{"compound": "InSn2", "space_group": "P2", "method": "PET-MAD-S 1.6 (machine-learned potential)", "volume [Å³/atom]": 27.4}
{"compound": "AsIn6P5", "space_group": "Pmm2", "method": "LDA", "hole mass (harmonic mean over directions) [m_e]": 0.071}
{"compound": "Ge2SiC", "space_group": "P3m1", "system": "at 1.5 GPa", "method": "rev-vdW-DF2", "change in volume [%]": -2.442}
{"compound": "BiO6Pb2V", "space_group": "Pmm2", "method": "PBE", "hole mass (harmonic mean over directions) [m_e]": 1.365}